Calculated properties

Compound & Symmetry & Case & Functional & Remark & Result \\
\hline
loss of CO from gas-phase Fe(CO)3(NH3)⁺ to form Fe(CO)2(NH3)⁺ & - & - & ωB97M-V//ωB97X-D3(BJ) & not checked against measurements; far from the other functionals; a ground state's spin is unsure & energy change on dissociation at 0 K 0.92 eV \\
cubic Ta & No. 229 & freestanding (110) thin film (t = 1.17 nm), slab of 5 atomic layers, ordered Cl adlayer (6.5 atoms/nm²) on the top surface, 300 K, transport along [1-1-1] & RPBE on rescaled r²SCAN geometries & not checked against measurements & Sharvin conductance per unit width with E_F shifted by -0.2 eV 17.5 G₀/nm; Sharvin conductance per unit width with E_F shifted by -0.1 eV 16.5 G₀/nm; Sharvin conductance per unit width with E_F shifted by +0.1 eV 15.6 G₀/nm; Sharvin conductance per unit width with E_F shifted by +0.2 eV 14.8 G₀/nm \\
cassiterite (SnO2) & - & point defect Ga_{Sn} & r²SCAN with HSE06 band edges & this method missed its lab check & highest thermodynamically stable charge state 1 e; lowest stable defect charge state -1 e \\
gaseous BiBr3⁺ & - & doublet, cation of: bismuth tribromide & ωB97X-D3(BJ) & - & ZPE correction 0.061 eV \\